DFT results

According to ωB97M(2)//PBE0-D3(BJ), the gas-phase reaction InH2(OEt) → InH3 + MeCHO (remark: not checked against measurements) has a one-step activation enthalpy at 298 K of 108.3 kJ/mol.

At the CCSD(T)//PBE0-D3(BJ) level, the gas-phase reaction Sn(OEt)4 + HF → SnF(OEt)3 + EtOH (remark: not checked against measurements; the saddle lies below the separated products; the reactants first form a complex; the barrier from the reactants' complex may be much higher) shows an enthalpy of activation, ΔH‡, at T = 298 K for a single step, with separated reactants as the zero of enthalpy of -27.5 kJ/mol.

At the r2SCAN-D4//PBE0-D3(BJ) level, the gas-phase reaction Ta(OMe)5 + H2S → Ta(OMe)4(SH) + MeOH (remark: not checked against measurements; the saddle lies below the separated products; the barrier from the reactants' complex may be much higher) shows an enthalpy of activation, ΔH‡, at T = 298 K for a single step, with separated reactants as the zero of enthalpy of -7.1 kJ/mol.

According to PW6B95-D3(BJ)//ωB97X-D3(BJ), the homogeneous gas reaction TaCl5 + CH3 → TaCl4 + CH3Cl (abstraction route) (remark: the same calculation in ωB97M-V missed its lab check on activation energies; strong spin-orbit coupling is left out) has an enthalpic barrier at 298 K from infinitely separated reactants along the doublet reaction path of 26.6 kJ/mol.

According to ωB97M-V//PBE0-D3(BJ), the gas-phase reaction SiMe3(NHSiMe3) + NH3 → SiMe2(NH2)(NHSiMe3) + CH4 (remark: not checked against measurements; the barrier from the reactants' complex may be much higher) has an enthalpy of activation, ΔH‡, at T = 298 K for a single step, with separated reactants as the zero of enthalpy of 202.6 kJ/mol, a single-step activation free energy from separated reactants at 298 K and 1 bar of 249 kJ/mol, a single-step activation free energy from separated reactants at 500 K and 1 bar of 281 kJ/mol and a single-step activation free energy from separated reactants at 700 K and 1 bar of 313 kJ/mol.

According to ωB97M(2)//PBE0-D3(BJ), the gas-phase reaction Te(OtBu)2 → Te(OH)(OtBu) + Me2C=CH2 (remark: not checked against measurements) has a one-step activation enthalpy at 298 K of 223.8 kJ/mol.

According to PW6B95-D3(BJ)//ωB97X-D3(BJ), the reaction AlF3(g) + SiHCl3(g) → Al(SiCl3)F2(g) + HF(g) (remark: not checked against measurements; the saddle lies below the separated products) has a 298 K activation enthalpy for the singlet channel measured from the separated-reactant asymptote of 158.1 kJ/mol.

At the PBE0-D3(BJ) level, the gas-phase reaction Ti(NEtMe)4 + HF → TiF(NEtMe)3 + HNEtMe (remark: not checked against measurements; the reactants first form a complex; the barrier from the reactants' complex may be much higher) shows an enthalpy of activation, ΔH‡, at T = 298 K for a single step, with separated reactants as the zero of enthalpy of -43.4 kJ/mol and a ΔS^‡ of the elementary step at 298 K and 1 bar, vs. separated reactants of -170 J/(mol K).

According to ωB97M(2)//PBE0-D3(BJ), the gas-phase reaction CoCp(C2H4)2 + H2 → CoH(C2H4)2 + CpH (remark: not checked against measurements; the saddle lies below the separated products; far from the other functionals; the products need a change of spin; oxidative addition wasn't searched) has an enthalpy of activation, ΔH‡, at T = 298 K for a single step, with separated reactants as the zero of enthalpy of 300.7 kJ/mol.

According to ωB97M-V//PBE0-D3(BJ), the gas-phase reaction Ag(NEt2) → AgH + EtN=CHMe (remark: not checked against measurements) has a one-step activation enthalpy at 298 K of 141.0 kJ/mol, a ΔG‡ (298 K, 1 bar), one step of 139 kJ/mol, a ΔG‡ (500 K, 1 bar), one step of 138 kJ/mol and a ΔG‡ (700 K, 1 bar), one step of 137 kJ/mol.

At the PBE0-D3(BJ)//ωB97X-D3(BJ) level, the gas-phase protolysis MoOCl4 + CH3CH(CH3)OH → MoO(CH3CH(CH3)O)Cl3 + HCl (remark: the same calculation in ωB97M-V missed its lab check on activation energies) shows a 298 K activation enthalpy for the singlet channel measured from the separated-reactant asymptote of -9.2 kJ/mol.

According to PBE0-D3(BJ)//ωB97X-D3(BJ), the gas-phase silylation SnCl4 + SiHCl3 → Sn(SiCl3)Cl3 + HCl (remark: not checked against measurements) has a 298 K activation enthalpy for the singlet channel measured from the separated-reactant asymptote of 193.3 kJ/mol.